DFT results

| Crystal | Symmetry | Case | Functional | Remark | Result |
|---|---|---|---|---|---|
| ScInGe₂Sb₂Te₈ | R3m, #160 | - | rev-vdW-DF2 | doubtful: the cell and its end members may not have kept one structure | E_mix (ref. ScGeSbTe₄ and InGeSbTe₄, both R3m) 1.695 meV/atom |
| (010)-oriented LiBC₅ surface | Amm2, #38 | film thickness 3.8 Å | PET-MAD-S 1.6 (machine-learned potential) | - | surface energy σ 3.70 J m⁻² |
| (100)-oriented ε-Au₃In surface | - | film thickness 9.4 Å | DFT (PBE) | doubtful: it includes the strain energy of another functional's geometry | surface energy σ 0.51 J m⁻² |
| (110)-oriented zincblende ZnS surface | F4̄3m, #216 | film thickness 15.1 Å | PET-OMat-S (machine-learned potential) | - | surface energy σ 0.42 J m⁻² |
| (0001)-oriented D019 Ti₃Sn surface | P6₃/mmc, #194 | film thickness 4.7 Å | DFT (PBE) | doubtful: it includes the strain energy of another functional's geometry | surface energy σ 1.48 J m⁻² |
| Sn₂ZrPtS₈ | - | two-dimensional (2D) nanosheet | DFT (PBE) | - | VBM depth below vacuum 6.42 eV |
| Mg₄ZnO₅ | C2/m, #12 | - | HSE06@PBE | - | calculated direct band gap 5.686 eV |
| HfOs | R3̄m, #166 | Zr substitutional on Hf (Zr_{Hf}), +2% biaxial strain in the (111) plane, 1/16 doping | DFT (PBE) | - | substitutional energy 0.26 eV |